Calculated properties

r2SCAN gives the (101) Ti<sub>2</sub>Ag surface (I4/mmm, tetragonal) (t<sub>film</sub> = 5.6 Å) a specific surface energy of 1.98 J/m^2.
HSE06 predicts that the (100) In<sub>2</sub>Te surface (Cmcm, orthorhombic) (t<sub>film</sub> = 8.7 Å) (remark: doubtful: it includes the strain energy of another functional's geometry) has a specific surface energy of 0.27 J/m^2.
LDA gives the (311) fluorite-type PtSn<sub>2</sub> surface (Fm-3m, cubic) (t<sub>film</sub> = 9.7 Å) (remark: doubtful: it includes the strain energy of another functional's geometry) a specific surface energy of 0.96 J/m^2.
HSE06 gives the (100) Rh<sub>4</sub>CoNi<sub>5</sub> surface (C2/m, monoclinic) (t<sub>film</sub> = 12.8 Å) (remark: doubtful: it includes the strain energy of another functional's geometry) a specific surface energy of 1.76 J/m^2.
MEAM (force field) predicts that the (10-10) Pd<sub>5</sub>Ni surface (R32, rhombohedral) (t<sub>film</sub> = 5.4 Å) has a specific surface energy of 1.65 J/m^2.
WC gives the (010) surface of NaAuI3 (C2/m) (8.1 Å film) (remark: doubtful: it includes the strain energy of another functional's geometry) a specific surface energy of 0.14 J/m^2.
HSE06 gives the (10-10) Ca<sub>3</sub>Pd<sub>2</sub>Ga<sub>3</sub>Ge surface (P-62m, hexagonal) (t<sub>film</sub> = 12.6 Å) (remark: doubtful: it includes the strain energy of another functional's geometry) a specific surface energy of 0.92 J/m^2.
MACE-MPA-0 (machine-learned potential) predicts that the ordered In0.2Ga0.2Al0.6Sb(11-20) surface (R3m, No. 160) (4.4 Å thin film) has a specific surface energy of 0.41 J/m^2.